Computed values

According to r²SCAN ΔSCF on r²SCAN+rVV10 geometries, a Cl atom (bonded to Cl) of intact adsorbed Cl2 on fluorinated monoclinic HfO2(001), with 7.6 bridging F per nm² (coverage 0.95 per nm²) (remark: not checked against measurements; one of several forms of this termination; the surface is metastable, as it has a lower form) has a Cl 2p3/2 XPS shift, initial-state part (ref. Cl bonded to Cl in Cl2 gas) of 0.17 eV. According to r²SCAN ΔSCF on r²SCAN+rVV10 geometries, a Cl atom (in Cl3Ti; bonded to Ti, and to La of the surface; accepting 2 H bonds from O; one of 2 alike) of the adsorbed product of the step O-H* + TiCl4 → O-TiCl3* + HCl on hydroxyl-terminated hexagonal La2O3(0001) with a surface OH density of 10.0 nm⁻² (surface coverage 0.83 nm⁻²) (remark: not checked against measurements; one of several forms of this termination; the surface is metastable, as it has a lower form; the product may have lower forms) has a Cl 2p3/2 CLS in the initial-state approximation, relative to Cl bonded to Ti in isolated TiCl4 molecules of -3.00 eV. According to r²SCAN ΔSCF on r²SCAN+rVV10 geometries, a Cl atom (in ClH2Si; bonded to Si; accepting 2 H bonds from N) of the adsorbed product of the step N-H* + SiH2Cl2 → N-SiH2Cl* + HCl on (111) surface of TiN with a full NH overlayer where the next nitrogen layer would lie (surface coverage 1.08 nm⁻²) (remark: not checked against measurements; an idealized termination; the product may have lower forms) has a Cl 2p3/2 BE shift, initial-state part (adsorbate-free surface WF added, reference: Cl bonded to Si in gas-phase SiH2Cl2) of -1.68 eV. At the r²SCAN ΔSCF on r²SCAN+rVV10 geometries level, a Cl atom (in Cl3Ti; bonded to Ti; one of 3 alike) of the adsorbed product of the step Si-H* + TiCl4 → Si-TiCl3* + HCl on Si0.5Ge0.5(100)-(2×1) with the dangling bond of every dimer atom saturated by one H (surface coverage 0.82 nm⁻²) (remark: not checked against measurements; one random arrangement of the alloy; the product may have lower forms) shows a Cl 2p3/2 CLS in the initial-state approximation, relative to Cl bonded to Ti in isolated TiCl4 molecules of -0.44 eV.